trigonal ordered CdS0.5Se0.5 (P3m1) | PET-OMAD-S+D3(BJ) (machine-learned potential) | heat of formation -0.6 eV/atom
trigonal titanium vanadium aluminum carbide Ti3V3Al2C4 (P-3m1) | PBEsol | heat of formation -0.7 eV/atom
rhombohedral titanium ruthenium oxide TiRuO3 (R3c) | PBE | heat of formation -2.0 eV/atom
orthorhombic calcium manganese nickel oxide CaMnNiO4 (Pmmn) | PBE+U | heat of formation -2.1 eV/atom
trigonal Ag3TaSb2O9 (P-3m1) | LDA | heat of formation -1.4 eV/atom
rhombohedral ordered In0.2Ga0.4Al0.4P (R3m) | PET-MAD-S 1.6 (machine-learned potential) | heat of formation -0.6 eV/atom
monoclinic NbPtSe2Te2 (Pm) | rev-vdW-DF2 | heat of formation -0.4 eV/atom
rhombohedral cobalt indium oxide Co3InO6 (R3) | PBEsol | heat of formation -1.2 eV/atom
hexagonal intermetallic La5In3 (P63/mcm) | PET-MAD-S 1.6 (machine-learned potential) | heat of formation -0.5 eV/atom
CsCl-type nickel monoaluminide | vdW-DF-cx | heat of formation -0.7 eV/atom [expt.: formation enthalpy -118.5 kJ/mol (298 K)]
orthorhombic HfZr2GeO8 (Pmm2) | PBE (remark: doubtful: it includes the strain energy of another functional's geometry) | heat of formation -2.8 eV/atom
monoclinic LuScSi2O7 (C2/c), 33% unlike-species pairs, C2 ordering | PBEsol | heat of formation -3.3 eV/atom
hexagonal lutetium scandium aluminum oxide Lu2ScAlO6 (P-6m2) | MACE-MPA-0 (machine-learned potential) | heat of formation -3.6 eV/atom
monoclinic magnesium zinc oxide Mg5ZnO6 (Cm) | PBEsol | heat of formation -2.5 eV/atom
tetragonal strontium magnesium rhenium sulfide Sr2MgReS6 (I4/m) | PBEsol | heat of formation -1.1 eV/atom
rhombohedral lanthanum bismuth aluminum oxide LaBiAl2O6 (R32) | RPBE | heat of formation -2.5 eV/atom
tetragonal lithium copper tin sulfide Li2Cu2SnS4 (I-42m) | PBE | heat of formation -0.5 eV/atom
Nb2TiRe (P2/m) | r2SCAN (remark: doubtful: it includes the strain energy of another functional's geometry) | heat of formation -0.2 eV/atom
rhombohedral ScGe3B3 (R3m) | LDA (remark: doubtful: it includes the strain energy of another functional's geometry) | heat of formation 0.5 eV/atom
trigonal ordered Ge0.25Si0.75O2 (P321), 12% unlike-species pairs, P321 ordering | PW91 (remark: doubtful: it includes the strain energy of another functional's geometry) | heat of formation -2.4 eV/atom
CuScO2 (P4/mmm) | LDA | heat of formation -2.1 eV/atom
orthorhombic intermetallic HoMnIn4 (Pmma) | PBE | heat of formation -0.1 eV/atom
tetragonal copper bismuth arsenide Cu4BiAs (P4mm) | PBEsol | heat of formation 0.1 eV/atom
monoclinic SiGeN2O (P21) | SevenNet-l3i5 (machine-learned potential) | heat of formation -1.1 eV/atom
tetragonal molybdenum chromium nitride MoCrN (P4/nmm) | rSCAN (remark: doubtful: it includes the strain energy of another functional's geometry) | heat of formation -0.3 eV/atom
monoclinic tantalum vanadium carbide Ta3VC4 (P21/m) | LAK (remark: doubtful: it includes the strain energy of another functional's geometry) | heat of formation -0.6 eV/atom
trigonal Cd2AsCl (P3m1) | MACE-MPA-0 (machine-learned potential) | heat of formation -0.4 eV/atom
tetragonal indium silver tin oxide InAgSn2O6 (I-42m) | SevenNet-0 (machine-learned potential) | heat of formation -1.2 eV/atom
rhombohedral NaAuClBr (R3m) | PBE | heat of formation -0.8 eV/atom
Al2NP (P-6m2) | PBE+D3(BJ) | heat of formation 0.0 eV/atom
trigonal Ti2VCN2 (P-3m1) | PBEsol (remark: doubtful: it includes the strain energy of another functional's geometry) | heat of formation -1.3 eV/atom
tetragonal potassium mercury oxide K2HgO2 (I4/mmm) | PBEsol (remark: doubtful: it includes the strain energy of another functional's geometry) | heat of formation -1.1 eV/atom